Computed values

Calculations on an interstitial Ag atom in monoclinic hafnium oxide [P2₁/c] (charge +2, spin 1/2, about Ci symmetry, nucleus: O with 3 Hf at 2.02 to 2.13 Å, 4.68 Å from the atom with the most spin, mean of 2 alike) with PBEsol on HSE06 geometries yield an isotropic part of the ¹⁷O hyperfine tensor of -1.39 MHz, a ¹⁷O dipolar hyperfine coupling T (A∥ = a_iso + 2T) of -1.50 MHz, a quadrupolar coupling constant χ of oxygen-17 of -0.60 MHz and an atomic spin population (Voronoi partitioning) of 0.009 electrons.